{"compound": "rocksalt cobalt(II) oxide", "system": "-1.6% biaxial strain in the (110) plane", "method": "PBEsol", "remark": "not the ground state", "magnetic moment per atom [μB per atom]": 1.3}
{"compound": "Gd2Co2B3C", "space_group": "P1", "system": "at 6 GPa", "method": "HSE06", "magnetic moment per atom [μB per atom]": 2.1}
{"compound": "MoCrIr6", "space_group": "P4/mmm", "system": "-1.5% uniaxial strain along [100]", "method": "MS-PBEl", "magnetic moment per atom [μB per atom]": 0.2}
{"compound": "U2Ni2In", "space_group": "P4/mbm", "method": "LDA", "magnetic moment per atom [μB per atom]": 0.4}
{"compound": "NpBr3 (neptunium tribromide)", "space_group": "P63/m", "system": "+2.4% biaxial strain in the (0001) plane", "method": "HSE03", "magnetic moment per atom [μB per atom]": 1.0}
{"compound": "Hf4MnCu", "space_group": "P4/mmm", "method": "AM05", "magnetic moment per atom [μB per atom]": 0.1}
{"compound": "Mn3Cr5Fe3Si5", "space_group": "R3m", "system": "+1.5% biaxial strain in the (0001) plane", "method": "PBEsol", "remark": "doubtful", "magnetic moment per atom [μB per atom]": 0.0}
{"compound": "CeGa", "space_group": "Cmcm", "system": "+1% biaxial strain in the (001) plane", "method": "PBEsol", "magnetic moment per atom [μB per atom]": 0.5}
{"compound": "BaCuSO6", "space_group": "P312", "method": "PBEsol", "magnetic moment per atom [μB per atom]": 0.1}
{"compound": "UPb", "space_group": "P4/mmm", "method": "LDA", "magnetic moment per atom [μB per atom]": 1.3}
{"compound": "PbMnWO6", "space_group": "P312", "system": "on the lattice of BaMnWO6", "method": "LAK", "magnetic moment per atom [μB per atom]": 0.3}
{"compound": "FeS (iron(II) sulfide)", "space_group": "P-6m2", "system": "on the lattice of TiS", "method": "r2SCAN", "magnetic moment per atom [μB per atom]": 1.9}
{"compound": "Ag2NiSnS4", "space_group": "I-4", "method": "HSE06", "magnetic moment per atom [μB per atom]": 0.0}
{"compound": "Cd2Mn2SSe3", "space_group": "P1", "method": "AK13", "magnetic moment per atom [μB per atom]": 0.0}
{"compound": "MgVI4", "space_group": "P2/m", "method": "BEEF-vdW", "magnetic moment per atom [μB per atom]": 0.5}
{"compound": "HfZrVS6", "space_group": "R3", "method": "MGGAC", "magnetic moment per atom [μB per atom]": 0.1}
{"compound": "MnNiGa4", "space_group": "P4/mmm", "system": "on the lattice of MnNiSi4", "method": "LDA", "magnetic moment per atom [μB per atom]": 0.3}
{"compound": "CrN (chromium nitride)", "space_group": "I4/mmm", "method": "optB86b-vdW", "magnetic moment per atom [μB per atom]": 0.0}
{"compound": "CoAg6", "space_group": "R-3m", "method": "OFR2", "magnetic moment per atom [μB per atom]": 0.2}
{"compound": "RePtSe2Te2", "space_group": "P-3m1", "method": "LDA (VWN)", "magnetic moment per atom [μB per atom]": 0.2}
{"compound": "Fe5Al", "space_group": "C2/m", "system": "spins ferromagnetic", "method": "HSE06", "magnetic moment per atom [μB per atom]": 2.3}
{"compound": "CoRuCu10", "space_group": "Pm", "method": "HSEsol", "remark": "doubtful", "magnetic moment per atom [μB per atom]": 0.3}
{"compound": "BaCoC2O6", "space_group": "R-3m", "system": "spins alternating (10-10) planes", "method": "r²SCAN+rVV10", "magnetic moment per atom [μB per atom]": 0.0}
{"compound": "Cu3TeF8", "space_group": "C222", "system": "on the lattice of Ag3TeF8", "method": "r2SCAN", "magnetic moment per atom [μB per atom]": 0.0}